DFT results

We ran r2SCAN+rVV10 on a free-standing 2D crystal of Bi3SbS2Te4 (space group Pm) (number of layers: 2) (remark: doubtful) and found that its ionisation energy is 4.90 eV.
When a neutral Cl vacancy in a sheet of CuC4N2H4Cl2 (26-atom cell) is calculated with r2SCAN meta-GGA (remark: doubtful), the ionisation energy is 3.98 eV.
We ran TASK on the (100) face of potassium sodium niobium selenide (K2NaNbSe4) (space group I-42m) (15.9 Å thin film) (remark: doubtful: the cells may differ in a second way, such as a distortion that only some of them made, so their differences needn't come from the stated change) and found that its ionisation energy is 5.99 eV.
We ran HSE06 hybrid DFT on the (010) face of magnesium mercury sulfide (MgHgS2) (space group Pna2_1) (8.1 Å thin film) and found that its ionisation energy is 6.81 eV.